DFT results

formula, system, functional, remark, result
Si(111) with one F on each top Si atom, "etch step (*Si)3Si• + CH3Cl(g) → (*Si)3SiCl + CH3(g) (the dangling bond taking Cl from CH3Cl), 1.15 nm² surface cell", rev-vdW-DF2//r²SCAN+rVV10, r2SCAN+rVV10 missed its lab check on barriers; semilocal DFT tends to lower or remove radicals' barriers, "reaction barrier with respect to the adsorbed reactant 0.20 eV; transition state energy with respect to the separated reactants -0.13 eV; ETS − E_products(ads) 0.30 eV; overall activation energy with desorption included, taken as the largest climb from any state to a later one 0.20 eV"
amorphous SiO2 surface with 4.1 OH nm⁻², "etch step (*O)2SiF2 + HF(g) + H2O(g) → (*O)SiF3 + *OH + H2O(g) (HF breaking the Si-O back bond, with H2O as the proton's relay; once the site has reacted with 1 HF), initial first coordination shell of one Si: F at 1.57, 1.57 Å and O at 1.61, 1.61 Å, in-plane cell area 1.45 nm²", r²SCAN+rVV10, "this method missed its lab check on barriers; one patch of a glass that a learned potential made; one site of one small amorphous model; the surface is metastable, as it has a lower form", reaction barrier with respect to the adsorbed reactant 0.77 eV; transition state energy with respect to the separated reactants -0.64 eV; ETS − E_products(ads) 0.78 eV